{"compound": "Np2H2I3Cl", "space_group": "P3m1, #156", "method": "r²SCAN+rVV10", "nearest-neighbour bond length d(Np–H) [Å]": 2.34, "nearest-neighbour bond length d(Np–Cl) [Å]": 2.88, "nearest-neighbour bond length d(H–I) [Å]": 3.16, "nearest-neighbour bond length d(Np–I) [Å]": 3.19}
{"compound": "Sr2Pd2Bi3", "space_group": "Cmcm, #63", "method": "r²SCAN+rVV10", "nearest-neighbour bond length d(Pd–Bi) [Å]": 2.77, "nearest-neighbour bond length d(Sr–Pd) [Å]": 3.15, "nearest-neighbour bond length d(Sr–Bi) [Å]": 3.37}
{"compound": "La4CoAu3", "space_group": "P4/mmm", "method": "r²SCAN", "nearest-neighbour bond length d(La–Co) [Å]": 3.15, "nearest-neighbour bond length d(La–Au) [Å]": 3.25}
{"compound": "Zn3Mn3O8", "space_group": "C2/m, #12", "method": "r²SCAN+U", "nearest-neighbour bond length d(Mn–O) [Å]": 1.90, "nearest-neighbour bond length d(Zn–O) [Å]": 1.95}
{"compound": "Mn3IrTe8", "space_group": "R-3m", "method": "r²SCAN+rVV10", "nearest-neighbour bond length d(Ir–Te) [Å]": 2.66, "nearest-neighbour bond length d(Mn–Te) [Å]": 2.70}
{"compound": "CuPtCl6", "space_group": "C2/m, #12", "method": "r²SCAN+rVV10", "nearest-neighbour bond length d(Cu–Cl) [Å]": 2.29, "nearest-neighbour bond length d(Pt–Cl) [Å]": 2.33}
{"compound": "MgMnV4O12", "space_group": "C2", "method": "r²SCAN+U", "nearest-neighbour bond length d(V–O) [Å]": 1.59, "nearest-neighbour bond length d(Mg–O) [Å]": 2.01, "nearest-neighbour bond length d(Mn–O) [Å]": 2.10}
{"compound": "SrZrSi3O9", "space_group": "P-6c2, #188", "method": "r²SCAN", "nearest-neighbour bond length d(Si–O) [Å]": 1.61, "nearest-neighbour bond length d(Zr–O) [Å]": 2.09, "nearest-neighbour bond length d(Sr–O) [Å]": 2.64}
{"compound": "Pr5Ni6In11", "space_group": "Cmmm, #65", "method": "r²SCAN", "shortest Ni–Ni bond length [Å]": 2.43, "nearest-neighbour bond length d(Ni–In) [Å]": 2.58, "nearest-neighbour bond length d(Pr–Ni) [Å]": 2.88}
{"compound": "Sc3RhZn2", "space_group": "Cmmm, #65", "method": "r²SCAN", "nearest-neighbour bond length d(Sc–Rh) [Å]": 2.77, "nearest-neighbour bond length d(Sc–Zn) [Å]": 2.86}
{"compound": "Ni2Ir", "space_group": "Pnma", "method": "r²SCAN", "nearest-neighbour bond length d(Ni–Ir) [Å]": 2.52}
{"compound": "Mg6Ir2Cu", "space_group": "P-3m1", "method": "r²SCAN", "nearest-neighbour bond length d(Mg–Cu) [Å]": 2.50, "nearest-neighbour bond length d(Mg–Ir) [Å]": 2.65}
{"compound": "Cu2SiTe4", "space_group": "I-42m, #121", "method": "r²SCAN+rVV10", "nearest-neighbour bond length d(Cu–Te) [Å]": 2.52, "nearest-neighbour bond length d(Si–Te) [Å]": 2.54}
{"compound": "Hf2Pd2Al", "space_group": "P4/mbm, #127", "method": "r²SCAN", "nearest-neighbour bond length d(Hf–Pd) [Å]": 2.66, "nearest-neighbour bond length d(Pd–Al) [Å]": 2.87}
{"compound": "Na2Hg3S4", "space_group": "Pbca, #61", "method": "r²SCAN", "nearest-neighbour bond length d(Hg–S) [Å]": 2.35, "nearest-neighbour bond length d(Na–S) [Å]": 2.86}
{"compound": "Cr2Rh3Ir3", "space_group": "Pm, #6", "method": "r²SCAN", "nearest-neighbour bond length d(Cr–Ir) [Å]": 2.64, "nearest-neighbour bond length d(Cr–Rh) [Å]": 2.65}
{"compound": "ZrFe10Si2", "space_group": "Immm, #71", "method": "r²SCAN", "shortest Fe–Fe bond length [Å]": 2.35, "nearest-neighbour bond length d(Fe–Si) [Å]": 2.39, "nearest-neighbour bond length d(Zr–Fe) [Å]": 2.90}
{"compound": "La3Mg4Ga4", "space_group": "Immm, #71", "method": "r²SCAN", "shortest Ga–Ga bond length [Å]": 2.68, "nearest-neighbour bond length d(Mg–Ga) [Å]": 2.80, "nearest-neighbour bond length d(La–Ga) [Å]": 3.27}
{"compound": "Rb3La3ZrTe8", "space_group": "R-3m, #166", "method": "r²SCAN+rVV10", "nearest-neighbour bond length d(Zr–Te) [Å]": 2.97, "nearest-neighbour bond length d(La–Te) [Å]": 3.21, "nearest-neighbour bond length d(Rb–Te) [Å]": 3.62}
{"compound": "KLiCrSe3", "space_group": "P21/m", "method": "r²SCAN", "nearest-neighbour bond length d(Li–Se) [Å]": 2.41, "nearest-neighbour bond length d(Cr–Se) [Å]": 2.53, "nearest-neighbour bond length d(K–Se) [Å]": 3.28}
{"compound": "CaAu4Al", "space_group": "Cmcm, #63", "method": "r²SCAN", "nearest-neighbour bond length d(Au–Al) [Å]": 2.50, "shortest Au–Au bond length [Å]": 2.79, "nearest-neighbour bond length d(Ca–Au) [Å]": 3.02}
{"compound": "RbPbInCl4", "space_group": "I4mm, #107", "method": "r²SCAN+rVV10", "nearest-neighbour bond length d(In–Cl) [Å]": 2.65, "nearest-neighbour bond length d(Pb–Cl) [Å]": 2.73, "nearest-neighbour bond length d(Rb–Cl) [Å]": 3.15}
{"compound": "La10Sb3Te3", "space_group": "P-62m", "method": "r²SCAN+rVV10", "nearest-neighbour bond length d(La–Te) [Å]": 3.22, "nearest-neighbour bond length d(La–Sb) [Å]": 3.23, "shortest La–La bond length [Å]": 3.25}
{"compound": "Sr8NiAg2", "space_group": "C2/m, #12", "method": "r²SCAN+rVV10", "shortest Ag–Ag bond length [Å]": 2.86, "nearest-neighbour bond length d(Sr–Ni) [Å]": 2.87, "nearest-neighbour bond length d(Sr–Ag) [Å]": 3.20}